Calculated properties

Task: estimate the HSE06 hybrid DFT result for an O vacancy near the amorphous-Al$_2$O$_3$/bixbyite-In$_2$O$_3$(001) interface (2.4 Å into the bixbyite In2O3 from interface 1, at a site bonded to 4 In) (remark: one site in one model; one charge is only metastable; this method missed its lab check; includes rebonding).
Answer: vertical level above valence band of bixbyite In2O3 (charge +1 to +2) 1.95 eV, reorganization energy in the final charge state, q = +1 → +2 0.91 eV and 1D configuration coordinate offset ΔQ, charge states +2/+1 4.6 amu^½ Å